Computed values

crystal & functional & remark & harmonic-oscillator adsorption free energy at 10 Pa, 200 °C [eV] & harmonic-oscillator adsorption free energy at 10 Pa, 300 °C [eV] & harmonic-oscillator adsorption free energy at 10 Pa, 400 °C [eV] \\
\hline
RuF₃ adsorbed on RuAl(110) exposing both Al and Ru atoms & rev-vdW-DF2 & this method missed its lab check on binding energies & -3.85 & -3.54 & -3.24 \\
Al(EtCp)(CH3)2 adsorbed on Al-terminated NiAl(100) & optB88-vdW//rev-vdW-DF2 & the same calculation in rev-vdW-DF2 missed its lab check on binding energies; an adsorbate's ring lies on the surface, and has nearly left its metal & -1.40 & -1.06 & -0.73 \\
CH₃NHCCH* on Al/Cu-terminated θ-CuAl₂(101) & r2SCAN+rVV10//rev-vdW-DF2 & the same calculation in rev-vdW-DF2 missed its lab check on binding energies & -1.44 & -1.15 & -0.86 \\
Al(CH₃)₂I adsorbed on Al-terminated D023-ZrAl₃(110) & r2SCAN+rVV10//rev-vdW-DF2 & the same calculation in rev-vdW-DF2 missed its lab check on binding energies; some starts fell apart, so it may be short-lived & -0.19 & 0.10 & 0.38 \\
SiCl₃F adsorbed on the Si-terminated HfSi(210) surface (b < c < a) & rev-vdW-DF2 & this method missed its lab check on binding energies & 0.63 & 0.87 & 1.11 \\
CH3NC(CH3)NCH2 adsorbed on Al/Cu-terminated η2-CuAl(001) (axes b < c < a) & optB88-vdW//rev-vdW-DF2 & the same calculation in rev-vdW-DF2 missed its lab check on binding energies & -2.23 & -1.91 & -1.60 \\